Calculated properties

According to r²SCAN, ZrTi3N4 (space group Cmmm) (+1.6% biaxial strain in the (001) plane, other dimensions held) has a mean nearest-neighbour (NN) spacing of 2.167 Å, a shortest Ti–neighbor distance in the first coordination shell of 2.137 Å and a maximum first-shell Ti–neighbour separation r$_{max}$ of 2.204 Å.
According to GGA-PBEsol, InGaPAs (space group P3m1, #156) (-2.4% biaxial strain in the (0001) plane, other dimensions held) has a mean nearest-neighbour (NN) spacing of 2.433 Å, a shortest As–neighbor distance in the first coordination shell of 2.423 Å and a maximum first-shell As–neighbour separation r$_{max}$ of 2.530 Å.
At the GGA-PBE level, Sr$_2$MgIrO$_6$ (space group Fm$\bar{3}$m, #225) (+2% biaxial strain in the (111) plane, other dimensions held) shows a mean nearest-neighbour (NN) spacing of 2.141 Å, a shortest Sr–neighbor distance in the first coordination shell of 2.815 Å and a maximum first-shell Sr–neighbour separation r$_{max}$ of 2.870 Å.
At the PBE+D3(BJ) level, gray selenium (Se) (-0.8% biaxial strain in the (10-10) plane) (remark: doubtful: the result may have an error that comes from the set-up or the analysis) shows a mean nearest-neighbour (NN) spacing of 2.441 Å.
At the r²SCAN level, SnSi$_3$CGe$_3$ (space group Pmm2, #25) (-3.6% biaxial strain in the (001) plane, other dimensions held) shows a mean nearest-neighbour (NN) spacing of 2.166 Å, a shortest Sn–neighbor distance in the first coordination shell of 2.487 Å and a maximum first-shell Sn–neighbour separation r$_{max}$ of 2.541 Å.
At the GGA-PBE level, Ba2ScBiO6 (space group P4/mmm) (on the lattice of Ba2ScTaO6) shows a mean nearest-neighbour (NN) spacing of 2.220 Å and a ⟨d⟩ from the Bi site to its 6 NNs of 2.070 Å.
At the PBE+D3(BJ) level, InGaBiBr (space group P6$_3$mc, #186) (on the lattice of InGaBiCl) shows a mean nearest-neighbour (NN) spacing of 2.733 Å and a ⟨d⟩ from the Br site to its 3 NNs of 2.753 Å.
According to GGA-PBEsol, Ti$_3$Ir$_3$GeSi$_2$ (space group P$\bar{6}$, #174) (+2% biaxial strain in the (0001) plane, other dimensions held) has a mean nearest-neighbour (NN) spacing of 2.523 Å, a shortest Si–neighbor distance in the first coordination shell of 2.436 Å and a maximum first-shell Si–neighbour separation r$_{max}$ of 2.707 Å.
According to r²SCAN, MgSn3O4 (space group Amm2) (on the lattice of MgCd3O4) has a mean nearest-neighbour (NN) spacing of 2.141 Å and a ⟨d⟩ from the Sn site to its 4 NNs of 2.269 Å.
According to GGA-PBEsol, perovskite rubidium manganese fluoride (space group Pm$\bar{3}$m, #221) (-4.5% biaxial strain in the (001) plane, other dimensions held) has a mean nearest-neighbour (NN) spacing of 2.203 Å, a shortest Mn–neighbor distance in the first coordination shell of 2.017 Å and a maximum first-shell Mn–neighbour separation r$_{max}$ of 2.112 Å.
At the GGA-PBE level, LiAu$_2$Sb$_2$ (space group I4/mmm, #139) (at 2 GPa) shows a mean nearest-neighbour (NN) spacing of 2.920 Å.
According to GGA-PBEsol, GdYSi4 (space group I-4m2) (+2.25% shear strain between [001] and [100]) has a mean nearest-neighbour (NN) spacing of 2.554 Å, a shortest Y–neighbor distance in the first coordination shell of 3.007 Å and a maximum first-shell Y–neighbour separation r$_{max}$ of 3.150 Å.
According to GGA-PBEsol, BaCaNb$_2$O$_6$ (space group P4/mmm, #123) (-3% biaxial strain in the (001) plane, other dimensions held) has a mean nearest-neighbour (NN) spacing of 2.127 Å, a shortest Nb–neighbor distance in the first coordination shell of 1.956 Å and a maximum first-shell Nb–neighbour separation r$_{max}$ of 2.060 Å.
According to GGA-PBE, Sr2TiNbO6 (space group P4/mmm) (-3% biaxial strain in the (001) plane, other dimensions held) has a mean nearest-neighbour (NN) spacing of 2.103 Å, a shortest Sr–neighbor distance in the first coordination shell of 2.700 Å and a maximum first-shell Sr–neighbour separation r$_{max}$ of 2.883 Å.
According to GGA-PBE, Mg$_2$AsCl (space group R3m, #160) (+2.25% uniaxial strain along [0001], other dimensions held) has a mean nearest-neighbour (NN) spacing of 2.556 Å, a shortest As–neighbor distance in the first coordination shell of 2.481 Å and a maximum first-shell As–neighbour separation r$_{max}$ of 2.547 Å.
According to GGA-PBEsol, an atomically thin sheet of CoFePBr (on the lattice of MnFePBr) (remark: doubtful) has a mean nearest-neighbour (NN) spacing of 2.282 Å.